At the r²SCAN level, Co-doped polar orthorhombic Hf0.5Zr0.5O2 (Pca2₁) with Co on 3.12% of cation sites and charge-compensating vacancies on 1.56% of O sites (no applied stress, random alloy modelled by one Zr16Hf15CoO63 SQS, single-domain, axis convention: 1 the longest axis, 3 parallel to P on the fluorite-referenced branch) (remark: not checked against measurements) shows a piezoelectric coefficient e33 of -1.24 C/m2, a piezoelectric coefficient e31 of -1.73 C/m2, a piezoelectric coefficient e32 of -1.65 C/m2, a piezoelectric coefficient e15 of -0.28 C/m2 and a piezoelectric coefficient e24 of 0.65 C/m2.
According to PBEsol, wurtzite AlN doped with Sc (50% of all cation sites), with the dopants restricted to alternating c-planes (single-domain configuration, supercell of Al24Sc24N48, σ_ij = 0 for all components) (remark: functionals disagree widely) has a piezoelectric coefficient e33 of 2.21 C/m2.
According to PBEsol, Be/Si co-substituted wurtzite AlN with cation-site fractions of 16.7% Be and 16.7% Si (zero stress, one Al32Be8Si8N48 special quasirandom structure (SQS), single-domain) (remark: not checked against measurements) has a piezoelectric coefficient e33 of 1.40 C/m2, a piezoelectric coefficient e31 of -0.47 C/m2, a piezoelectric coefficient e15 of -0.25 C/m2 and an effective piezoelectric stress coefficient e31,f of a clamped film of -0.87 C/m2.
At the r²SCAN level, w-Al0.75Sc0.25N:Y with Y at 16.7% of cation sites ((0001)-oriented film at 0% biaxial strain, single Al28Sc12Y8N48 special quasirandom structure, monodomain) (remark: not checked against measurements) shows a piezoelectric coefficient e33 of 2.45 C/m2, a piezoelectric coefficient e31 of -0.74 C/m2, a piezoelectric coefficient e15 of -0.29 C/m2 and an effective piezoelectric stress coefficient e31,f of a clamped film of -2.32 C/m2.
According to LDA, Gd,Ge-codoped polar orthorhombic (Pca2_1) HfO2 with Gd on 12.5% and Ge on 6.25% of the cation sites and compensating vacancies on 3.12% of the O sites (no applied stress, random alloy modelled by one Hf26Gd4Ge2O62 SQS, single-domain, axis convention: 1 the longest axis, 3 parallel to P on the fluorite-referenced branch) (remark: not checked against measurements) has a piezoelectric coefficient e33 of -0.79 C/m2, a piezoelectric coefficient e31 of 0.17 C/m2, a piezoelectric coefficient e32 of -0.77 C/m2, a piezoelectric coefficient e15 of 0.83 C/m2 and a piezoelectric coefficient e24 of 1.10 C/m2.
At the PBEsol level, Nd-doped polar orthorhombic HfO2 (Pca2₁) with Nd on 6.25% of cation sites and charge-compensating vacancies on 1.56% of O sites ((111)-oriented film, ε = -2% (biaxial), one Hf30Nd2O63 special quasirandom structure, monodomain, x1 along the long cell axis, x3 along P referenced to fluorite) (remark: not checked against measurements) shows a piezoelectric coefficient e33 of -1.45 C/m2, a piezoelectric coefficient e31 of -1.02 C/m2, a piezoelectric coefficient e32 of -1.45 C/m2, a piezoelectric coefficient e15 of 0.00 C/m2 and a piezoelectric coefficient e24 of 0.71 C/m2.
According to PBEsol, Mg/Ti co-substituted wurtzite AlN with cation-site fractions of 12.5% Mg and 12.5% Ti (zero stress, one Al36Mg6Ti6N48 special quasirandom structure (SQS), single-domain) (remark: not checked against measurements) has a piezoelectric coefficient e33 of 2.05 C/m2, a piezoelectric coefficient e31 of -0.65 C/m2, a piezoelectric coefficient e15 of -0.26 C/m2 and an effective piezoelectric stress coefficient e31,f of a clamped film of -1.62 C/m2.
According to LDA, wurtzite AlN with Mg on 2.08% of the cation sites and O on 2.08% of the anion sites (stress-free, one quasi-random Al47MgN47O cell, single domain) (remark: not checked against measurements) has a piezoelectric coefficient e33 of 1.67 C/m2, a piezoelectric coefficient e31 of -0.67 C/m2, a piezoelectric coefficient e15 of -0.37 C/m2 and an effective piezoelectric stress coefficient e31,f of a clamped film of -1.19 C/m2.